Simulation summary

r2SCAN+U gives Cr$_{3}$(PO$_{4}$)$_{2}$ (C2) a volume per atom of 11.4 Å³ per atom.
r2SCAN+U predicts that Cd$_{2}$CoFeO$_{6}$ (P$\bar{1}$) has a volume per atom of 10.7 Å³ per atom.